Task: estimate the HSE06 result for a chlorine dopant on a carbon site paired with a gallium dopant on a silicon site in 4H-SiC [No. 186] (4H polytype, charge -1, spin 1/2, on the hexagonal site of C and the hexagonal site of Si, about C1 symmetry, nucleus: C with 4 Si at 1.84 to 1.89 Å, 1.84 Å from the atom with the most spin).
Answer: isotropic ¹³C hyperfine coupling constant 22.4 MHz, ¹³C anisotropic hyperfine parameter b (A∥ = a + 2b) 2.94 MHz, atomic spin population (Voronoi partitioning) 0.035 electrons, s contribution to the site's PAW-sphere spin magnetisation 0.003 electrons and integrated p spin density inside the atomic PAW sphere 0.010 electrons

Task: estimate the DD-PBE0 on HSE06 geometries result for substitutional cobalt in cubic diamond (C) (charge -1, spin 1, about C3v symmetry, nucleus: C with 3 C at 1.49 to 1.52 Å and 1 Co at 1.76 Å, 1.76 Å from the atom with the most spin, mean of 3 alike).
Answer: isotropic ¹³C hyperfine coupling constant 3.02 MHz, ¹³C anisotropic hyperfine parameter b (A∥ = a + 2b) 9.85 MHz and atomic spin population (Voronoi partitioning) 0.151 electrons